Formula; System; Theory; Remark; Result
N_O centre near the interface of Al2O3-capped Al0.25Ga0.75N(0001); 1.0 Å into the amorphous Al2O3 from interface 1, the Ga face, (0001), of Al0.25Ga0.75N against Al2O3, at a site bonded to 2 Al + 1 Ga; r2SCAN meta-GGA; "one site in one model; a metastable level in HSE06; the glass itself may hold the carrier; includes a wider rearrangement of the stack; not converged with the cell's size; the same calculation in HSE06 missed its lab check"; transition level above valence band of Al0.25Ga0.75N (+2/+1) 0.91 eV
N on O's site near the interface of SiO2 on the polar faces of Al0.25Ga0.75N; 2.2 Å into the amorphous SiO2 from interface 1, the metal face, (0001), of Al0.25Ga0.75N against SiO2, at a site bonded to 2 Si; r2SCAN meta-GGA; "one site in one model; includes a wider rearrangement of the stack; the same calculation in HSE06 missed its lab check"; "transition level above valence band of Al0.25Ga0.75N (+2/+1) 0.30 eV; transition level above valence band of Al0.25Ga0.75N (0/-1) 0.67 eV"
Ga-on-Si substitution near the Si3N4/polar Al0.25Ga0.75N interfaces; 0.8 Å into the amorphous Si3N4 from interface 2, the N face, (000-1), of Al0.25Ga0.75N against Si3N4, at a site bonded to 4 N; TASK; "one site in one model; one charge is only metastable; the glass itself may hold the carrier; the same calculation in HSE06 missed its lab check"; transition level above valence band of Al0.25Ga0.75N (0/-1) 0.57 eV